Within DFT (r2SCAN), a neutral Y vacancy in tetragonal La3YIn4 [No. 123] (32-atom cell, μ_i = μ_i(pure element)) is found to have a ΔE_f of 1.61 eV.